Computed values

Task: estimate the r2SCAN+rVV10 result for a polar o-phase (Pca21) ZrO₂ (111) layer between two grounded V-terminated VN (111) contacts (NaCl-type VN strained onto a film of 6 cation planes, sharp-interface monodomain model, polarization relative to the cubic CaF₂-type structure) (remark: not checked against measurements; the electrode is strained by up to 6.5%; an electrode reconstructed; the film became distorted at an interface).
Answer: out-of-plane zero-field polarization of the structure in the film's middle (counted from cubic fluorite) 35.6 μC/cm², electric displacement field in the film's middle 36.7 μC/cm² and out-of-plane strain in the film's middle (relative to the bulk at the same in-plane lattice) -0.1 %

Q: What does r2SCAN+rVV10 give for a shorted capacitor of tetragonal (P4mm) PbTiO3 (001) between RuO2-ended SrRuO3(001) electrodes (17 cation planes thick, ending in PbO, at -2% biaxial strain, cubic perovskite SrRuO3 strained to fit the film, abrupt single-domain model) (remark: not checked against measurements; carriers spilled into the film in r2SCAN+rVV10, so barriers and fields reflect a pinned band edge, not the interface)?
A: The out-of-plane zero-field polarization of the structure in the film's middle is 94.5 μC/cm².

Task: estimate the r2SCAN+rVV10 result for a P4mm BaTiO₃(001) ferroelectric capacitor with RuO₂-terminated SrRuO₃(001) top and bottom electrodes in short circuit (25 cation layers, BaO-terminated, cubic perovskite SrRuO₃ strained to match the film, abrupt interfaces, single domain) (remark: not checked against measurements; a band edge is near the Fermi level in r2SCAN+rVV10, so carriers may spill into the film).
Answer: out-of-plane zero-field polarization of the structure in the film's middle 26.6 μC/cm²